Simulation summary

Mn3Sb5O9I3 in P-1 by r2SCAN+U+rVV10 => formation energy -1.47 eV/atom
ZrCoSi in Pnma, double counting: fixed, kelvin: 600 by r2SCAN+DMFT at 600 K with a fixed double counting, paramagnetic => paramagnet's gap by DMFT 0.0 eV, paramagnet's largest lasting local moment along one axis by DMFT 0.16 μB
Pb2O3 in P2_1/c by an optimally tuned hybrid (PBE-based) => tuned share of exact exchange at short range 16.3 %, spread of the Wannier function that it's tuned on 1.25 Å²
CuGeAsTe in R3m by r2SCAN+rVV10 => volume 24.2 Å³/atom